Calculated properties

When a surface Ti atom (bonded to 7 Si, and to Cl and Al of the adsorbate; level with the adsorbate-free surface's top heavy atom) beside intact adsorbed AlCl3 on bare C54-TiSi2(001) (coverage 0.64 per nm²) is calculated with RPBE ΔSCF on r²SCAN+rVV10 geometries (remark: its lab check passed, but had no case like this; the thin slab distorts; the surface is metastable, as it has a lower form; at best metastable, as a reacted form is lower; a bond of the surface opens), the core-level Ti 2p3/2 binding-energy shift (relative to the substrate's own line) is 0.58 eV.
When a surface Ti atom (bonded to 5 N, and to O of the adsorbate; 0.1 Å below the adsorbate-free surface's top heavy atom) beside intact adsorbed iPrOH on bare, unpassivated (100) TiN (surface coverage 0.86 nm⁻²) is calculated with PBEsol ΔSCF on r²SCAN+rVV10 geometries (remark: its lab check passed, but had no case like this), the core-level Ti 2p3/2 binding-energy shift (relative to the substrate's own line) is 0.13 eV.